First-principles data

Calculations on tellurium-doped AlP (F-43m) with a dopant concentration of 7.6×10²⁰ atoms/cm³ (3.12% of the phosphorus replaced) (periodic array of neutral dopants, at the undoped r2SCAN lattice, no spin-orbit coupling) with DFT (r2SCAN) (remark: the same calculation in HSE06 missed its lab check) yield a calculated energy gap change of the dopant-free host with an equal number of excess electrons in a homogeneous neutralizing background of -0.011 eV, an optical mass of the pristine host at the same free-electron density with compensating jellium of 0.421 m_0 and a Drude plasma frequency of the pristine host with the same electron concentration and a uniform compensating background of 1.58 eV. Calculations on diamond (Fd-3m structure) in which arsenic substitutes for 1.56% of the carbon atoms (2.8×10²¹ impurities per cubic centimeter) (periodic array of neutral dopants, at the undoped r2SCAN lattice, no spin-orbit coupling) with HSE06 on r²SCAN geometries (remark: this method missed its lab check) yield a calculated energy gap change of the dopant-free host with an equal number of excess electrons in a homogeneous neutralizing background of -0.071 eV, an optical mass of the pristine host at the same free-electron density with compensating jellium of 0.419 m_0 and a Drude plasma frequency of the pristine host with the same electron concentration and a uniform compensating background of 3.02 eV.